Calculated properties

We ran HSE06 hybrid DFT on monoclinic Cl4 Ge1 in P2_1/c and found that its calculated energy band gap is 5.62 eV.
We ran HSE06 hybrid DFT on tetragonal Ag2 Fe1 I4 in I-42m and found that its calculated energy band gap is 2.77 eV.
When rutile GeO2 in P4_2/mnm is calculated with G0W0 with spin-orbit coupling, the calculated energy band gap is 4.40 eV. In experiments on it, the optical gap is 5.35 eV (rutile, direct-allowed transition).
When monoclinic Dy2 Mg1 O6 Ti1 in P2_1/c is calculated with HSE06 hybrid DFT (remark: 4f levels left out), the calculated energy band gap is 4.99 eV.
We ran r2SCAN meta-GGA on monoclinic Ca5 O6 Zn1 in C2/m and found that its calculated energy band gap is 4.18 eV.
We ran HSE06 hybrid DFT on tetragonal Ca2 S4 Se1 Zn3 in I-4m2 and found that its calculated energy band gap is 3.06 eV.
When LiGeF3 in R3m is calculated with HSE06 with spin-orbit coupling, the calculated energy band gap is 5.91 eV.
When CaZn(CO3)2 in R-3 is calculated with HSE06 hybrid DFT, the calculated energy band gap is 6.12 eV.